DFT results

At the drift-diffusion with HSE06 capture coefficients and PBE+U band edges corrected to HSE06 level, Hg in 900 nm of Ga19In17N36, doped to 1e17 cm⁻³ shows an open-circuit photovoltage of 1.36 V. According to r2SCAN, orthorhombic K2Al2Si3O10 [Fdd2] has a mass density of 2.50 g/cm3, an energy relative to competing phases of 23 meV per atom and a cohesive energy of the solid of 6.03 eV per atom. According to r2SCAN, AlN: AlN with 5 N added, in charge state +2, structure 3a97b6 has an E − E_initial of -1.22 eV. According to rev-vdW-DF2, 3R-TaSe2 has a magnetization M of 0.00 Bohr magnetons per atom. According to HSE (25% exact exchange in Si, 33% in Ge) defect energies with mass action, Ga-doped Ge (10^19.95 cm⁻³) grown at 600 °C (remark: an upper limit) has a log₁₀ of the charge carried by compensating defects in e per cm³ of 12. At the r2SCAN+rVV10 level, orthorhombic InAsO4 [Cmcm] shows a mass density of 5.46 g/cm3 and a cohesive energy of the solid of 4.49 eV per atom. According to band alignment in G0W0 (on r2SCAN's bands), monoclinic Pb2Bi2O2S3(20-1) surface [C2/m] has an ionisation energy of the most stable surface (G₀W₀) of 5.85 eV and an electron affinity from one-shot GW of 4.19 eV. According to r2SCAN, hexagonal BaScCu8 [P6/mmm] has a mass density of 6.37 g/cm3, a cohesive energy of the solid of 3.73 eV per atom and a DOS at E_F of 0.389 per eV per atom.